Simulation summary

In₂Ga₆As₂Bi₃Sb₃ in #5 / PET-OMAD-S (machine-learned potential) / Hill shear modulus: 21.12 GPa / Young's modulus E in the Hill approximation: 54.91 GPa / maximum zone-centre phonon frequency ω_max of the modelled cell: 221.0 cm⁻¹ / energy relative to the composition-weighted average of InGa₃AsSb₃ and InGa₃AsBi₃ in their Pmm2 forms: 3.159 meV/atom / isotropic Poisson ratio (VRH): 0.300 / polycrystalline P-wave velocity: 3.426 km/s
BiTaNa₂O₆ in #146 / MACE-MPA-0 (machine-learned potential) / Hill shear modulus: 53.60 GPa / Young's modulus E in the Hill approximation: 139.0 GPa / second-order elastic constant C11: 209.7 GPa / second-order elastic constant C12: 60.11 GPa / second-order elastic constant C13: 75.25 GPa / second-order elastic constant C33: 182.5 GPa
MgHg4Te5 in R3m / SevenNet-l3i5 (machine-learned potential) / Hill shear modulus: 11.83 GPa / Young's modulus E in the Hill approximation: 31.71 GPa / second-order elastic constant C11: 52.98 GPa / second-order elastic constant C12: 25.52 GPa / second-order elastic constant C13: 21.33 GPa / second-order elastic constant C33: 55.96 GPa
Ga₂SeS in #8 / rVV10 / Hill shear modulus: 18.89 GPa / Young's modulus E in the Hill approximation: 47.58 GPa / energy relative to the composition-weighted average of GaSe and GaS in their R3m forms: 5.009 meV/atom / isotropic Poisson ratio (VRH): 0.260
Pu4As3P in Pm-3m / SevenNet-0 (machine-learned potential) / Hill shear modulus: 32.49 GPa / Young's modulus E in the Hill approximation: 84.97 GPa / maximum zone-centre phonon frequency ω_max of the modelled cell: 172.3 cm⁻¹ / energy relative to the composition-weighted average of PuAs and PuP in their Fm-3m forms: 35.74 meV/atom / isotropic Poisson ratio (VRH): 0.308 / polycrystalline P-wave velocity: 3.358 km/s
SrCa7N4H4 in R3m / r²SCAN / Hill shear modulus: 41.50 GPa / Young's modulus E in the Hill approximation: 100.0 GPa / energy relative to the composition-weighted average of Sr₂NH and Ca₂NH in their Fd-3m forms: 8.289 meV/atom / isotropic Poisson ratio (VRH): 0.205 / polycrystalline P-wave velocity: 6.443 km/s / transverse sound velocity vt of the polycrystalline aggregate: 3.923 km/s
AuCs₅P₂ in #166 / HSE / Hill shear modulus: 6.30 GPa / Young's modulus E in the Hill approximation: 16.85 GPa / second-order elastic constant C11: 28.28 GPa / second-order elastic constant C12: 15.22 GPa / second-order elastic constant C13: 6.84 GPa / second-order elastic constant C33: 40.46 GPa
AlZn₃Pt₄Sr₂ in #115 / PET-OMat-S (machine-learned potential) / Hill shear modulus: 25.77 GPa / Young's modulus E in the Hill approximation: 70.47 GPa / second-order elastic constant C11: 120.0 GPa / second-order elastic constant C12: 56.64 GPa / second-order elastic constant C13: 80.72 GPa / second-order elastic constant C33: 130.0 GPa
MnCuSrTe₃ in #11 / MACE-MPA-0 (machine-learned potential) / Hill shear modulus: 14.57 GPa / Young's modulus E in the Hill approximation: 38.34 GPa / isotropic Poisson ratio (VRH): 0.316 / polycrystalline P-wave velocity: 3.054 km/s / transverse sound velocity vt of the polycrystalline aggregate: 1.586 km/s / θD from the mean sound velocity: 173.8 K
BiIn₂AgTe₂ in #119 / PET-OMat-S (machine-learned potential) / Hill shear modulus: 12.83 GPa / Young's modulus E in the Hill approximation: 34.08 GPa / isotropic Poisson ratio (VRH): 0.328 / polycrystalline P-wave velocity: 2.886 km/s / transverse sound velocity vt of the polycrystalline aggregate: 1.459 km/s / θD from the mean sound velocity: 146.4 K
Ga₆Ir₄Y in #121 / PET-OMAD-S (machine-learned potential) / Hill shear modulus: 62.84 GPa / Young's modulus E in the Hill approximation: 165.5 GPa / second-order elastic constant C11: 244.7 GPa / second-order elastic constant C12: 91.02 GPa / second-order elastic constant C13: 113.4 GPa / second-order elastic constant C33: 229.8 GPa
Al₃NiAuPtZr₂Hf in #44 / SevenNet-l3i5 (machine-learned potential) / Hill shear modulus: 25.83 GPa / Young's modulus E in the Hill approximation: 72.74 GPa / maximum zone-centre phonon frequency ω_max of the modelled cell: 300.0 cm⁻¹ / energy relative to the composition-weighted average of HfZr₂Pt₂NiAl₃ and HfZr₂Au₂NiAl₃ in their Amm2 forms: 5.185 meV/atom / isotropic Poisson ratio (VRH): 0.408 / polycrystalline P-wave velocity: 4.221 km/s